First-principles data

- a free-standing (101) film of 6 cation layers cut from tetragonal (P42/nmc) Hf0.5Zr0.5O2, indexed on a 3.6 × 3.6 × 5.2 Å cell, Hf and Zr in alternate planes, bare, doped with 1 Ta for Hf and 1 N for O per 45 Å² cell, dopants in the second cation layer: r²SCAN+rVV10 (remark: not checked against measurements; the doped film is only metastable) mean effective coordination number of Ta 6.3, mean bond length of Ta 2.039 Å, mean Bader charge of Ta 2.92 e, mean number of cations bound to N 4, mean bond length of N 2.130 Å, mean Bader charge of N -1.62 e